First-principles data

Within r²SCAN, cleavage on the (0001) plane of Al3Ir (space group P63/mmc) (isotypic with Na3As, fracture between layers 1.24 Å apart, Al exposed on both fracture faces) (remark: r2SCAN probably overstates the clean faces' magnetism) is found to have a traction at a rigid opening displacement of 1.05 Å of 16.9 GPa, a traction at a rigid opening displacement of 1.4 Å of 10.2 GPa, a traction at a rigid opening displacement of 1.9 Å of 4.67 GPa, a traction at a rigid opening displacement of 2.6 Å of 1.87 GPa and a traction at a rigid opening displacement of 3.6 Å of 0.52 GPa.

Within r²SCAN, a (110) slab of lead selenide (space group Fm-3m) (bulk cleaved between atomic layers separated by 2.18 Å, 17.5 Å slab with Pb and Se in each outermost layer, after relaxation in the 1×1 in-plane cell) (remark: may be a surface state) is found to have an ionization energy from the highest occupied level of 4.69 eV.

The etch step *AlF + *O + HF(g) + H2O(g) → *AlF-F + *O-H + H2O(g) (HF splitting its H-F bond over AlF and O, with H2O as the proton's relay) on amorphous Al2O3 with 7.2 F per nm² (at a site with one Al that starts bonded to F at 1.78, O at 1.80, O at 1.88, O at 1.88 and O at 1.88 Å, 1.11 nm² cell) was studied in transition-state theory on HSE06-D3(BJ)//r2SCAN+rVV10 (remark: not checked against measurements; a barrierless path may exist; a higher saddle may lie on the way; a lower path may exist; a surface atom is also pulled from its site; one patch of a glass that a learned potential made; one site of one small amorphous model; the products lie above the transition state; the saddle covers only a later part of the step; the surface is metastable, as it has a lower form), where its log₁₀ k at 25 °C (barrier crossing from the start of the path, k in s⁻¹) equals 7.3, its log₁₀ k at 250 °C (barrier crossing from the start of the path, k in s⁻¹) equals 10.0 and its log₁₀ k at 600 °C (barrier crossing from the start of the path, k in s⁻¹) equals 11.5.

Within r2SCAN+rVV10, the band of the rock of CH3 bonded to O (6 modes per cell) at the reacting site before the step O-Hf(OMe)3* + H2O → O-Hf(OH)(OMe)2* + MeOH (earlier: Hf(OMe)4 monomer binds at O-H and loses OMe as MeOH) on α-cristobalite SiO2(101) slab bearing 4.9 single silanols (≡Si-OH) per square nanometer of surface (cell area 1.6 nm²) (remark: not checked against measurements) is found to have a surface-normal component of the infrared intensity per cell of 7.3 km/mol.

Diffusion of interstitial rhodium in dinickel silicide (space group Pnma) (lattice constants ordered as b < a < c) was studied in r²SCAN (remark: not checked against measurements), where its migration energy along [010] equals 1.72 eV, its Em (3D) equals 1.84 eV and its solution energy at the highest saddle point, relative to bulk Rh equals 4.37 eV.

A defect pair of an antimony monovacancy and a gallium antisite on the antimony site (V_Sb–Ga_Sb) in zincblende gallium antimonide (space group F-43m) (charge state -1) was studied in r²SCAN, where its 2-atom average of the Sb net atomic charge (Bader) at 5.7 Å from the defect center equals -0.33 e and its 2-atom average of the Sb net atomic charge (Bader) at 6.4 Å from the defect center equals -0.32 e.

Within r2SCAN with a full core hole, an O atom (neighbours Ga at 1.83 Å (which has 4 O), Zn at 1.98 Å (5 O), Zn at 2.02 Å (4 O), In at 2.24 Å (6 O); 2.24 Å from the defect) at an O vacancy (charge +2; the missing O was bonded to 2 Ga and 2 Zn; nearest metals Ga at 2.1 Å, Zn at 2.2 Å, Zn at 2.3 Å, Ga at 2.4 Å and In at 3.4 Å) in a-InGaZnO4 model prepared by cooling at 3 K/ps (remark: such values missed their lab check; a learned potential made the glass) is found to have a defect-induced shift of the same atom's O K-edge onset of -0.23 eV and an O K-edge XAS centroid shift vs. the same atom in the defect-free structure of -0.30 eV.

The reaction Ni(THF)2* + 2 Cl* → NiCl2(THF)2(g) at the added Ni atom (originally bonded to 4 Cl) on (10-14) surface of NiCl2 with one extra NiCl2 unit (1.44 nm² surface cell) was studied in rev-vdW-DF2//r2SCAN+rVV10 (remark: not checked against measurements), where its desorption energy of the etching product equals 1.88 eV.

Within r2SCAN+rVV10, a bilayer of GaSe-type GaInS2 (S-In-Ga-S from the bottom) on GaSe in AbbA CaaC stacking (atomic planes listed from the bottom, A/B/C for anions, layers strained to share one in-plane unit cell) (remark: not checked against measurements) is found to have a relative stacking energy (AbbA BccB set to zero) of -1.86 meV per unit cell, a vertical distance between the nearest atomic planes of adjacent layers of 3.187 Å, a change in electrostatic potential from the bottom vacuum to the top vacuum of 336.9 mV, an ω_shear (rigid layers) of 14.0 1/cm, an interlayer breathing frequency ωLB in the rigid-layer model of 26.1 1/cm and a net number of electrons transferred per unit area from the lower layer to the upper layer of 0.92 ×10¹² cm⁻².

the SiH(GeH3)(OH)-GeH3 + ClO⁻ reaction in aqueous solution (Si–Ge bond oxidation, SiGe cluster model) (explicit solvation by 3 extra H2O, etchant conc. 1 M, nonconcerted oxidation, alternate mechanism to the lowest found) was studied in ωB97M-V/SMD//B3LYP-D4 (remark: this method missed its lab check; only the oxidant's O transfer was searched, and its Cl transfer may be much faster; ωB97M-V's barriers for Ge and SiGe are far above those from measured etch rates), where its overall free-energy barrier ΔG‡ (25 °C, largest climb from the reactants or any earlier minimum) equals 44.5 kJ/mol.

a free-standing ZrO2 slab (parent phase: monoclinic P21/c, orientation: (010), cation layers: 6) (replacement of 3 O by 2 N at an areal density of 1 per 27 Å² on each face) was studied in r2SCAN+rVV10 (remark: not checked against measurements), where its (d_1,2 − d_bulk)/d_bulk for cation planes numbered from the surface (mean over both sides of the slab) equals -17.3 %, its (d_2,3 − d_bulk)/d_bulk for cation planes numbered from the surface (mean over both sides of the slab) equals 0.5 % and its (d_3,4 − d_bulk)/d_bulk for cation planes numbered from the surface (mean over both sides of the slab) equals -0.2 %.

Within HSE, V_Si near the interface of Hf0.5Zr0.5O2-capped SiO2 on Si(001) (interface 1: upper (001) face of Si next to SiO2, distance into Si: 7.2 Å, site coordination: 4 Si) (remark: one site in one model; the defect moves or rebonds away from this site; this method missed its lab check; includes rebonding) is found to have a vertical trap level ET − EV(Si) for charge -1 → -2 of 0.97 eV, a lattice relaxation energy following the vertical -1 → -2 transition of 0.03 eV, a vertical trap level ET − EV(Si) for charge -2 → -1 of 0.68 eV, a lattice relaxation energy following the vertical -2 → -1 transition of 0.27 eV and a mass-weighted structural difference between the equilibrium geometries in charge states -1 and -2 of 3.9 amu^½ Å.